Calculated properties

Within r²SCAN, interstitial F at the coincidence interface of C54 TiSi2(001) with Si-terminated 3C-SiC(111) (area per solute 0.59 nm², commensurate at 3:7 surface cells, twist angle of 10.7°, in-plane strains of 1.6% and 1% in SiC, lattice axes labelled a < b < c) (remark: not checked against measurements; an idealized interface, with no sites tried inside the SiC; includes a transfer of charge that parted faces wouldn't have) is found to have a free-surface segregation energy from an interstitial site in bulk TiSi2 (negative if bound), solute on the SiC fracture surface of -5.49 eV.

Within r²SCAN, interstitial N at the coincidence interface of C54 TiSi2(001) with bcc Ta(110) (one solute atom per 1.18 nm², matched at 6:15 surface cells, rotated by 10.7°, Ta strained by 1.6% and 0.2%, with a the shortest axis and c the longest) (remark: not checked against measurements; an idealized interface, with no sites tried inside the Ta; the conductor would break within itself first) is found to have a free-surface segregation energy from an interstitial site in bulk TiSi2 (negative if bound) (solute on the Ta fracture surface) of -3.92 eV.